Computed values

| crystal | space group | theory | calculated E_gap [eV] |
|---|---|---|---|
| TiSiC₂ | P6₃mc, No. 186 | HSE03 | 1.8 |